DFT-r2SCAN run on ScNbC2 in R-3m, #166, +1% biaxial strain in the (0001) plane finished: total DOS at the Fermi energy = 0.136 states/eV per atom
PW91 run on Pd2CuAg in C2/m, #12 finished: total DOS at the Fermi energy = 0.515 states/eV per atom, Fermi-surface average of v_F = 5.715 10⁵ m/s
rSCAN run on MoReTe4 in P-6m2 finished: total DOS at the Fermi energy = 0.359 states/eV per atom, near-E_F spin polarization = 82.37 %, largest local spin magnetic moment μ_spin = 0.929 Bohr magnetons
WC run on Nb in Fm-3m, #225 finished: total DOS at the Fermi energy = 1.479 states/eV per atom, Fermi-surface average of v_F = 5.224 10⁵ m/s
LDA+SOC run on niggliite (PtSn), +2% uniaxial strain along [11-20] finished: total DOS at the Fermi energy = 0.363 states/eV per atom, Fermi-surface average of v_F = 9.645 10⁵ m/s, total energy per atom referenced to zero strain = 2.096 meV/atom, axial stress under uniaxial loading (tensile positive) = 1.713 GPa
DFT-PBE run on PtAg2Au3 in P4mm, #99, on the lattice of PtAg2Cu3 finished: total DOS at the Fermi energy = 0.253 states/eV per atom
DFT-PBEsol run on WC in Fm-3m finished: total DOS at the Fermi energy = 0.556 states/eV per atom, ΔE relative to the WC-type structure = 453.7 meV/atom
DFT-PBEsol run on γ-TiCu in P4/nmm, #129 finished: total DOS at the Fermi energy = 0.603 states/eV per atom, Fermi-surface average of v_F = 3.789 10⁵ m/s